Simulation summary

Within r2SCAN+rVV10, ScAu2 intermetallic [I4/mmm] (remark: metallic, and in good metals electrons carry most of the heat) is found to have a charge-carrier thermal conductivity LσT at room temperature calculated with r²SCAN of 73.00 W m⁻¹ K⁻¹, an average sound velocity v_m of 2.22 km s⁻¹, a max. P-wave velocity V_P over all directions of 4.36 km s⁻¹, a minimum sound velocity over all directions of 1.26 km s⁻¹, a characteristic acoustic impedance of the polycrystalline material of 53.5 MRayl and a Cahill–Watson–Pohl κ_L,min at room temperature of 0.61 W m⁻¹ K⁻¹. hafnium zinc oxide (Hf3ZnO) [Cmcm] was studied in r2SCAN+rVV10 (remark: metallic, and in good metals electrons carry most of the heat), where its charge-carrier thermal conductivity LσT at room temperature calculated with r²SCAN equals 16.00 W m⁻¹ K⁻¹, its average sound velocity v_m equals 2.94 km s⁻¹, its max. P-wave velocity V_P over all directions equals 5.18 km s⁻¹, its minimum sound velocity over all directions equals 2.23 km s⁻¹, its characteristic acoustic impedance of the polycrystalline material equals 60.6 MRayl and its Cahill–Watson–Pohl κ_L,min at room temperature equals 0.81 W m⁻¹ K⁻¹.